{"compound": "elementary step CO2* → CO* + O* on O-covered Ru(0001) with 11.8 preadsorbed O atoms per nm²", "system": "1.02 nm² cell", "method": "optB88-vdW//rev-vdW-DF2", "remark": "the same calculation in rev-vdW-DF2 missed its lab check on clean surfaces' barriers", "activation energy from the adsorbed reactant [eV]": 1.44, "activation barrier for the back reaction starting from separately adsorbed products [eV]": 1.47, "apparent activation energy relative to the gas-phase reactant [eV]": 1.15}
{"compound": "MoI2* → MoI* + I* on Mo(110) already carrying 6.2 × 10¹⁴ O adatoms/cm²", "system": "1.12 nm² cell", "method": "rev-vdW-DF2", "remark": "this method missed its lab check on clean surfaces' barriers; the layer rearranges into a higher form than its reference, and a lower one may exist", "activation energy from the adsorbed reactant [eV]": 0.44, "activation barrier for the back reaction starting from separately adsorbed products [eV]": 0.07, "coverage-induced shift of the transition-state energy from its clean-surface value, both relative to the gas phase [eV]": 1.22}